HBr adsorbed on α-quartz SiO2(0001) with 9.7 F per nm², coverage 0.70 per nm², intact; RPBE-D3//r2SCAN+rVV10 (remark: not checked against measurements); adsorption energy (negative if bound) -0.16 eV
rhombohedral ZnInGaO₄ (indium gallium zinc oxide) (space group R3m), point defect Coᵢ; DFT-HSE06 (remark: a lower state may be missing; less sure for a partly filled d or f shell; the host's gap may be too narrow; this method missed its lab check); transition level above valence band (+2/+1) 2.88 eV; transition level below conduction band (+2/+1) 0.18 eV